DFT results

* gaseous MoCp2F⁻, singlet, anion of: bis(cyclopentadienyl)fluoromolybdenum: ωB97X-D3(BJ) shortest Mo-C distance (center to ligand) 2.209 Å, longest Mo-C distance (center to ligand) 2.309 Å, Mo-F distance 2.065 Å, Cp-Mo-Cp angle 147 degrees, Cp-Mo-F angle 106 degrees
* reaction Al(EtCp)(CH3)2* → Al(EtCp)(CH3)* + CH3* on Al/Ni-terminated NiAl(110): rev-vdW-DF2 Al-C distance in the transition state (breaking bond) 2.64 Å, magnitude of the transition state's imaginary frequency (rigid slab) 92 cm-1, net Bader charge on the adsorbate in the transition state -0.17 e, zero-point correction to the forward barrier 0.03 eV
* isolated slab with 5 metal-atom layers built from bulk P21/c ZrO2 in the (111) orientation, +1.5% in-plane biaxial strain, unpassivated: r2SCAN+rVV10 (remark: not checked against measurements; the k-mesh can miss a band edge) ionisation energy (mean of both faces) 7.04 eV, electron affinity (mean of both faces) 2.82 eV, calculated band gap (counting any surface states) 4.21 eV
* gaseous SnCl4(SMe2), name: tetrachloro(dimethyl sulfide)tin: B2GP-PLYP-D3(BJ)//ωB97X-D3(BJ) (remark: not checked against measurements) vertical ionization energy 10.00 eV, adiabatic ionization energy (the cation is in loosely held pieces) 8.68 eV, vertical electron affinity 1.17 eV, adiabatic electron affinity 2.28 eV, anion vertical detachment energy 3.23 eV
* gas-phase dissociative electron attachment e⁻ + Bi(NMe2)2 → Bi(NMe2) + NMe2⁻: B2GP-PLYP-D3(BJ)//ωB97X-D3(BJ) (remark: not checked against measurements; a ground state's spin is unsure) thermochemical threshold energy at 0 K 1.01 eV
* Zr3O (P6322), r2SCAN structure: r2SCAN with spin–orbit coupling + Boltzmann transport with a constant mean free path (remark: not checked against measurements) transverse orbital magnetoresistance Δρ/ρ (averaged over three axes, with field times mean free path at 100 T nm) 1.5 %, transverse orbital magnetoresistance Δρ/ρ (averaged over three axes, with field times mean free path at 1000 T nm) 30 %, longitudinal orbital magnetoresistance Δρ/ρ (averaged over three axes, with field times mean free path at 100 T nm) 0.58 %, longitudinal orbital magnetoresistance Δρ/ρ (averaged over three axes, with field times mean free path at 1000 T nm) 9.6 %
* orthorhombic HfZrO4 (Cmmm, No. 65), Cu_i: r2SCAN with HSE06 band edges (remark: a lower state may be missing) zero phonon line (electron capture at charge +2) 3.12 eV, relaxation energy (electron capture at charge +2) 1.32 eV, mean phonon energy (electron capture at charge +2) 56 meV, classical barrier to nonradiative capture (electron capture at charge +2) 0.62 eV, emission width at 300 K (electron capture at charge +2) 0.72 eV
* a-Si3N4 slab terminated by NH2 (4.3 nm⁻²) and NH (4.3 nm⁻²), reaction Mo(C6H6)2 → Mo(C6H6)* + C6H6, A = 1.16 nm² per cell: HSE06-D3(BJ)//r2SCAN+rVV10 (remark: r2SCAN+rVV10 missed its lab check on barriers; a lower path may exist; its edge-sharing tetrahedra may be unusually reactive; one patch of a glass that a learned potential made; the saddle may be that of another motion; the slab has a lower form) activation barrier (from the adsorbed state) 2.01 eV
* non-crystalline InGaZnO4 formed by cooling at 270 kelvin per picosecond, O atom (bonded to 2 In and 1 Zn; 2.68 Å from the defect) at interstitial H (charge -1; as a hydroxyl; nearest metals Zn at 2.4 Å, Zn at 2.5 Å, In at 2.7 Å, In at 2.8 Å and Ga at 3.2 Å): HSE06 on r2SCAN geometries (remark: such values missed their lab check; a learned potential made the glass; metals trap two of the electrons, and in HSE06 such forms are almost never as stable as charge +1) quadrupole coupling C_Q of ¹⁷O 4.62 MHz
* CH3CH* → CH3* + CH* on Ni(111): optB88-vdW//rev-vdW-DF2 (remark: not checked against measurements) reaction energy (each species adsorbed separately) -0.02 eV
* isolated slab with 8 metal-atom layers built from bulk P21/c HfO2 in the (011) orientation, 37 Å² surface cell, 1 O swapped for NH on each of the top and bottom faces: r2SCAN on r2SCAN+rVV10 geometries (remark: not checked against measurements) surface energy (mean of both faces, relative to the crystal and free NH3 and H2O at 0 K) 2.19 J/m2, energy relative to the bulk monoclinic (P21/c) phase and free NH3 and H2O at 0 K 635.9 meV per cation, energy change from the bare film (per O replaced by NH, taking up NH3 and giving off H2O, negative if favorable) 1.012 eV
* cubic Pt (Fm-3m, No. 225), free-standing 0.63 nm diameter [100] nanowire, 8 atoms per unit cell: DFT (PBEsol) (remark: another spin state competes) density of states at the Fermi level 2.35 states/(eV atom)
* OH-terminated amorphous SiO2 (4.1 OH nm⁻²), reaction [C2H2N3]* + HfCp(NMe2)3 → NMe2* + [C2H2N3]Hf(C5H5)(NMe2)2 (HfCp(NMe2)3 = (cyclopentadienyl)tris(dimethylamido)hafnium) at a full inhibitor layer of 1,2,4-triazole (bound by triazole + OH* → C2H2N3* + H2O; 3.4 per nm²), A = 1.45 nm² per cell: r2SCAN+rVV10 (remark: an unconfirmed saddle; one patch of a glass that a learned potential made; the slab has a lower form) Bader charge of the reacting Si atom at the transition state 3.30 e, Bader charge of the reacting Hf atom at the transition state 2.35 e
* crystalline InGaZnO4 (R3m) containing 4.9×10²⁰ cm⁻³ of substitutional Si on 4% of the In positions, Ga and Zn ordered into distinct layers, neutral dopants in a periodic supercell, r2SCAN lattice constants of the pristine crystal: r2SCAN meta-GGA (remark: not checked against measurements) mean linear lattice strain if the cell were freed -0.165 %, lattice strain along c if the cell were freed 0.027 %, lattice strain perpendicular to c if the cell were freed -0.261 %, linear lattice strain per dopant density -3.36 Å³, calculated change in the band gap from the dopants' lattice strain alone 0.014 eV
* MgF2(110) surface, reaction Mg* + F* + HCOOH(g) → Mg(HCOO)* + HF(g) at a top Mg atom (originally bonded to 5 F), surface area of 1.58 nm² per cell: HSE06-D3(BJ)//r2SCAN+rVV10 (remark: not checked against measurements) reaction energy of the ligand's uptake -0.38 eV
* CNH2 adsorbed on Si-terminated Mo3Si(110): optB88-vdW//rev-vdW-DF2 (remark: the same calculation in rev-vdW-DF2 missed its lab check) formation energy (against CH4(g), NH3(g) and H2(g)) 1.49 eV
* gaseous WO3, name: tungsten trioxide: binary-encounter-Bethe (BEB) theory on Hartree-Fock orbitals with an ωB97M-V threshold (remark: not checked against measurements; Hartree-Fock's electronic state may differ from DFT's) total electron-impact ionization cross section at 100 eV 8.39 Å², total electron-impact ionization cross section at 200 eV 7.22 Å², total electron-impact ionization cross section at 500 eV 4.54 Å², total electron-impact ionization cross section at 1000 eV 2.83 Å²
* transformation of HCl plus Si(OH)(OSiH3)3 into SiH3(OH) plus SiCl(OH)(OSiH3)2 under aqueous conditions, un-ionized molecules at 1 M in pure water, without explicit solvation: r2SCAN-D4/SMD//B3LYP-D4 (remark: checked against only a few measurements) Gibbs energy of reaction at 25 °C 16.4 kJ/mol
* pair of neutral Ti and Bi atoms in vacuum, most stable electronic state found, E = 0 for the dissociated atoms: scalar-relativistic ωB97M-V (remark: not checked against measurements; lacks spin-orbit coupling, which matters here) interaction energy (1.8 Å apart) 7.698 eV, interaction energy (2 Å apart) 2.430 eV, interaction energy (2.2 Å apart) 0.106 eV, interaction energy (2.4 Å apart) -0.854 eV
* clean Cu(100) surface after uptake of 15.8 Cl atoms/nm², removal of one surface atom as CuCl(g), surface area of 1.01 nm² per cell: rev-vdW-DF2//r2SCAN+rVV10 (remark: not checked against measurements; a rebuilt layer, which a real surface needn't reach; an upper bound) removal energy (at the easiest site found, with any ligands taken from the surface) 2.20 eV
* hydrolysis of the Ge–O bond in the GeO2 cluster model Ge(OH)3-OGe(OH)3 by H2O in aqueous solution, microsolvated by 3 additional waters, in pure water, associative channel: ωB97M-V/C-PCM//B3LYP-D4 (remark: this method missed its lab check) Gibbs energy of the reactant complex relative to the separated reactants (25 °C) 1.1 kJ/mol, Gibbs energy of the first intermediate relative to the separated reactants (adduct, 25 °C) 33.0 kJ/mol, Gibbs energy of the second intermediate relative to the separated reactants (adduct, 25 °C) 51.4 kJ/mol, Gibbs energy of the third intermediate relative to the separated reactants (adduct, 25 °C) 23.5 kJ/mol, Gibbs energy of the fourth transition state relative to the separated reactants (Ge-O breaks, 25 °C) 29.4 kJ/mol, Gibbs energy of the product complex relative to the separated reactants (25 °C) 15.0 kJ/mol
* the second transition state in the aqueous cleavage of the Si-O bond of Si(OSiH3)2F-OSiH3 (a cluster model of SiO2) by H2PO4⁻, 3 further explicit waters, etchant at 1 mol/L, associative path; at this point: Si-O breaks and H transfer: B3LYP-D4/C-PCM Si-O distance (bond to the leaving group) 1.894 Å, magnitude of the imaginary frequency 581 cm-1
* pair of neutral B and N atoms in vacuum, energies in the center-of-mass system, collision at zero impact parameter, lowest state found: scalar-relativistic CCSD(T) (remark: not checked against measurements) distance of closest approach (at 3000 eV) 0.0970 Å
* formation of 2 OH* from H2O* and O* on the Ni/Si-terminated (111) facet of NiSi: harmonic transition-state theory on RPBE//rev-vdW-DF2 log10 of the backward rate constant in s⁻¹ (300 °C, per site at unit coverages) 2.7